{"formula": "Pt₇Eu₃B₂", "sg": "#166", "xc": "DFT (r2SCAN)", "rigidity modulus [GPa]": 68, "elastic modulus (E) [GPa]": 177}